Calculations on an O atom (bonded to 1 In, 1 Ga and 1 Zn; 2.94 Å from the defect) at an O vacancy (charge 0; the missing O was bonded to 2 Ga and 1 Zn; nearest metals Zn at 1.4 Å, Ga at 1.6 Å, Ga at 2.6 Å, Ga at 3.2 Å and Zn at 3.5 Å) in a-InGaZnO₄ obtained at a quenching rate of 3 K ps⁻¹ with r²SCAN (remark: such values missed their lab check; a learned potential made the glass; the sign means little, as η is near 1) yield a C_Q (e²qQ/h) of ¹⁷O of -4.54 MHz and a quadrupole asymmetry parameter η of 0.99.